Calculated properties

compound; symmetry; case; functional; remark; result
O/TiN(100) at a coverage of 22.4 atoms/nm² on the initially bare surface; -; recoil ejection of Ti from the surface, kick along the outward normal to the Ti atom, which has 5 Ti-O bonds to the surface and lies 2.15 Å below the highest atom, 0.71 nm² cell at 0 K, one trajectory after a recoil of 14.77 eV; r2SCAN molecular dynamics; -; "upward displacement of the Ti atom at 68 fs 3.52 Å; upward displacement of the Ti atom at 87.58 fs 4.06 Å; upward displacement of the Ti atom at 108.37 fs 4.54 Å; upward displacement of the Ti atom at 130.83 fs 5.03 Å"
amorphous In-Ga-O with In:Ga = 1:1; -; "H atom (neighbours Ga at 1.60 Å (which has 3 O), Ga at 1.97 Å (5 O); nearest O at 2.47 and 2.49 Å) at an O vacancy with one H 2.1 Å away (charge -1; as H on metal; the missing O was bonded to 3 Ga; the metals nearest to the vacant site are Ga at 1.7 Å, In at 1.7 Å, Ga at 2.7 Å, Ga at 3.3 Å and Ga at 3.4 Å)"; HSE06 on r2SCAN geometries; "such values missed their lab check, which had only other elements; a learned potential made the glass; metals trap two of the electrons, and in HSE06 such forms are almost never as stable as charge +1; includes a lasting rearrangement of the glass"; "²H quadrupole coupling C_Q (eQV_zz/h) 0.079 MHz; quadrupolar asymmetry 0.18"
monoclinic hafnium dioxide; P2_1/c, #14; Mg–Cu complex (Mg_{Hf}–Cu_{i}), charge +1; r2SCAN; such values missed their lab check; "O 1s XPS binding energy shift from the pristine host (initial-state approximation, one atom 1.5 Å away from the defect center) 1.18 eV; O 1s XPS binding energy shift from the pristine host (initial-state approximation, one atom 1.6 Å away from the defect center) 1.23 eV; O 1s XPS binding energy shift from the pristine host (initial-state approximation, one atom 2.0 Å away from the defect center) -0.18 eV; O 1s XPS binding energy shift from the pristine host (initial-state approximation, one atom 2.6 Å away from the defect center) -0.35 eV; O 1s XPS binding energy shift from the pristine host (initial-state approximation, one atom 2.7 Å away from the defect center) -0.26 eV; O 1s core-electron binding energy shift ΔCEBE referenced to defect-free bulk (initial-state model, mean of 2 atoms at a distance of 2.8 Å from the defect centre) 1.55 eV"
zinc blende silicon carbide; -; Mn-on-Si substitution (MnSi), net spin 3 μB at charge 0 and 4 μB at charge -1; HISS; such values missed their lab check; emission bandwidth at 0 K for electron capture by a center of charge 0 0.35 eV
the reaction MoCl5* + SiI3* → MoCl4* + SiClI3* on Si-terminated hexagonal MoSi2(10-11); -; -; harmonic transition-state theory on RPBE//rev-vdW-DF2; "the surface itself rearranges; an adsorbate has partly split; the path may rise further; a much lower path may exist; only an estimate, as no saddle converged"; "log10 of the forward rate constant in s⁻¹ at 200 °C, per site at unit coverages 0.0; log10 of the forward rate constant in s⁻¹ at 300 °C, per site at unit coverages 2.3; log10 of the forward rate constant in s⁻¹ at 400 °C, per site at unit coverages 3.9"
α-cristobalite SiO2(101) surface with 4.9 single silanol groups per nm²; -; "O atom (in C3H9O4Si; bonded to C and Si; accepting an H bond from O) of the adsorbed product of the step O-SiHMe(OEt)* + O3 → O-SiMe(OEt)(OOOH)* (earlier: SiHMe(OEt)2 binds at O-H and loses OEt as EtOH), coverage 0.61 per nm²"; PBEsol ΔSCF on r2SCAN+rVV10 geometries; "its lab check passed, but had no case like this; the product may have lower forms"; "O 1s binding energy (referenced to the vacuum level of the adsorbate-free surface, calibrated to one measured line) 538.32 eV; O 1s core-level shift with respect to the substrate line 0.38 eV"
dissociation of H from adsorbed SiH3OC(CH3)(CHC(CH3)(O)), leaving SiH2OC(CH3)(CHC(CH3)(O))* with H* also adsorbed, at Ir(100); -; -; optB88-vdW//rev-vdW-DF2; "the same calculation in rev-vdW-DF2 missed its lab check; a lower, chelated state may have been missed; it probably has a faster way to split; the saddle is mainly another motion than the bond's breaking"; activation energy (Ea) relative to the adsorbed reactant state 0.15 eV
adsorbate-free Ru(0001); -; "band of the C-H stretch of CH bonded to two C and Ru (the higher in wavenumber of 2 such; 3 modes per cell) at the reacting site after the step aniline → NHPh* + H* (aniline dissociates at a bond to H), 1.0 nm² cell"; r2SCAN+rVV10; "not checked against measurements; the product may have lower forms"; IR band intensity per simulation cell (electric field along the surface normal) 0.6 km/mol
m-zirconium oxide; -; Ca–N complex (CaZr–NO), charge +2, spin 1/2, on the O site with 3 Zr at a mean 2.09 Å, about C1 symmetry, nucleus: N with 2 O at 1.33 to 1.37 Å, 2 Zr at 2.48 to 2.58 Å and 1 Ca at 2.94 Å, part of the defect and with the most spin; PBEsol on HSE06 geometries; -; "a_iso(¹⁴N) 23.4 MHz; ¹⁴N anisotropic hyperfine constant b (A∥ = a + 2b) 35.0 MHz; quadrupolar coupling constant CQ for nitrogen-14 4.77 MHz; atomic spin population (Voronoi partitioning) 0.579 electrons"
amorphous In-Zn-O with In:Zn = 2:1; -; "O atom (bonded to 4 Zn; 3.34 Å from the defect) at an O vacancy (charge +2; the missing O was bonded to 3 In and 1 Zn; nearest metals Zn at 2.1 Å, In at 2.4 Å, In at 2.5 Å, In at 3.0 Å and Zn at 3.7 Å)"; r2SCAN; "such values missed their lab check; a learned potential made the glass; includes a lasting rearrangement of the glass"; "NQCC C_Q for ¹⁷O 1.72 MHz; quadrupolar asymmetry 0.77"
rock salt Zn0.67Mg0.33O with uncompensated vacancies on 4.17% of the O sites; -; stress-free, one quasi-random Zn32Mg16O46 cell; r2SCAN+rVV10; not checked against measurements; cell length a 4.228 Å
CoF2 (110); -; reaction Co* + 2 F* + CH4(g) → Co vacancy + CoF(CH3)(g) + HF(g) at a top Co atom (originally bonded to 5 F), 1.25 nm² cell; r2SCAN+rVV10; this method missed its lab check on which materials etch; overall reaction energy per removed atom 5.90 eV
amorphous In-Zn-O with In:Zn = 1:3; -; "O atom (bonded to 3 In; 3.86 Å from the defect) at interstitial H (charge +1; as a hydroxyl; nearest metals Zn at 2.4 Å, Zn at 2.5 Å, Zn at 2.7 Å, In at 2.8 Å and Zn at 3.0 Å)"; r2SCAN; "such values missed their lab check; a learned potential made the glass"; "NQCC C_Q for ¹⁷O 4.43 MHz; quadrupolar asymmetry 0.85"
reaction Cu(dmap)2* + H* → Cu(dmap)* + Hdmap* on Al-terminated θ-CuAl2(001); -; Hdmap: 1-dimethylamino-2-propanol, dmap: 1-dimethylamino-2-propoxide; harmonic transition-state theory on optB88-vdW//rev-vdW-DF2; the same calculation in rev-vdW-DF2 missed its lab check on barriers; lg(k_rev/s⁻¹) at 300 °C, site-normalised, unit coverages 5.9
a Ga vacancy near the interface of amorphous Al2O3 on amorphous InGaZnO4; -; 2.2 Å into the amorphous InGaZnO4 from interface 1; TASK; "one site in one model; the glass itself may hold the carrier; an unsure charge correction; the same calculation in HSE06 missed its lab check"; (-1/-3) charge transition level above the VBM of amorphous InGaZnO4 0.94 eV
amorphous Ga-Zn-O with Ga:Zn = 2:1; -; "O atom (bonded to 2 Ga and 1 Zn; 2.48 Å from the defect) at an O vacancy holding two H (charge 0; as two H on metals; the missing O was bonded to 2 Ga and 1 Zn; nearest metals Ga at 1.7 Å, Ga at 1.9 Å, Zn at 2.0 Å, Zn at 3.0 Å and Ga at 3.1 Å)"; r2SCAN; "not checked against measurements; a learned potential made the glass; with the core hole its sign may differ"; "initial-state ΔBE(O 1s) vs. the O mean in the defect-free film -0.62 eV; initial-state O 1s core-level binding energy shift relative to the same atom in the defect-free structure -0.25 eV"